Computed values

Calculations on gaseous GeF2Br2 (name: dibromodifluorogermane) with PBE0-D3(BJ)//ωB97X-D3(BJ) (remark: not checked against measurements) yield an adiabatic ionization energy of 10.96 eV, a vertical first electron affinity of 0.83 eV, an adiabatic electron affinity Eea of 2.17 eV and an anion vertical detachment energy of 3.61 eV. With ωB97M-V//ωB97X-D3(BJ), we obtain for gaseous COBr2 (name: carbonyl bromide) (remark: not checked against measurements) an ionization energy (adiabatic, cation in loosely held pieces) of 10.39 eV, a vertical first electron affinity of 0.05 eV and an adiabatic electron affinity Eea of 1.88 eV. With ωB97M-V//ωB97X-D3(BJ), we obtain for gaseous MgClI (name: chloroiodomagnesium) (remark: not checked against measurements) an adiabatic ionization energy of 9.62 eV, a vertical first electron affinity of 0.47 eV, an adiabatic electron affinity Eea of 1.09 eV and an anion vertical detachment energy of 1.80 eV. With PBE0-D3(BJ)//ωB97X-D3(BJ), we obtain for gaseous GaH2I (name: dihydridoiodogallium) (remark: not checked against measurements) an adiabatic ionization energy of 9.25 eV and an adiabatic electron affinity Eea of 0.99 eV. With B2GP-PLYP-D3(BJ)//ωB97X-D3(BJ), we obtain for gaseous ZnEt(NMe2) (name: (dimethylamido)(ethyl)zinc) (remark: not checked against measurements; a structure keeps a stray imaginary mode) an adiabatic ionization energy of 7.26 eV. With B2GP-PLYP-D3(BJ)//ωB97X-D3(BJ), we obtain for gaseous ZrOBr2 (name: dibromooxozirconium) (remark: not checked against measurements) an adiabatic ionization energy of 10.03 eV, a vertical first electron affinity of 1.92 eV, an adiabatic electron affinity Eea of 2.11 eV and an anion vertical detachment energy of 2.17 eV. Calculations on gaseous Co(NMe2)2 (name: bis(dimethylamido)cobalt) with ωB97M-V//ωB97X-D3(BJ) (remark: not checked against measurements; a ground state's spin is unsure) yield an adiabatic ionization energy of 6.84 eV. Calculations on gaseous SiH(AsH3) (name: (arsine)hydridosilicon) with ωB97M-V//ωB97X-D3(BJ) (remark: not checked against measurements) yield an adiabatic ionization energy of 6.70 eV. Calculations on gaseous VO(OH) (name: hydroxooxovanadium) with r2SCAN-D4//ωB97X-D3(BJ) (remark: not checked against measurements; an electronic state is unsure) yield an adiabatic ionization energy of 7.74 eV. Calculations on gaseous ScH(OMe) (name: hydrido(methoxo)scandium) with ωB97M-V//ωB97X-D3(BJ) (remark: not checked against measurements) yield an adiabatic ionization energy of 6.06 eV. With ωB97M-V//ωB97X-D3(BJ), we obtain for gaseous ZrCl(OH) (name: chloro(hydroxo)zirconium) (remark: not checked against measurements; a ground state's spin is unsure) an adiabatic ionization energy of 6.64 eV, a vertical first electron affinity of 0.97 eV and an adiabatic electron affinity Eea of 1.09 eV. Calculations on gaseous GeOBr2 (name: dibromooxogermanium) with ωB97M-V//ωB97X-D3(BJ) (remark: not checked against measurements) yield an adiabatic ionization energy of 9.95 eV, a vertical first electron affinity of 1.32 eV, an adiabatic electron affinity Eea of 2.68 eV and an anion vertical detachment energy of 3.79 eV. With ωB97M-V//ωB97X-D3(BJ), we obtain for gaseous GaMe2(NHtBu) (name: (tert-butylamido)dimethylgallium) (remark: not checked against measurements) an adiabatic ionization energy of 7.66 eV. Calculations on gaseous AlH2(NHtBu) (name: (tert-butylamido)dihydridoaluminium) with ωB97M-V//ωB97X-D3(BJ) (remark: not checked against measurements) yield an adiabatic ionization energy of 8.33 eV. Calculations on gaseous H2S (name: hydrogen sulfide) with r2SCAN-D4//ωB97X-D3(BJ) (remark: not checked against measurements) yield an adiabatic ionization energy of 10.29 eV. With PBE0-D3(BJ)//ωB97X-D3(BJ), we obtain for gaseous GaHFCl (name: chlorofluorohydridogallium) (remark: not checked against measurements) an adiabatic ionization energy of 11.41 eV, an adiabatic electron affinity Eea of 1.17 eV and an anion vertical detachment energy of 2.36 eV.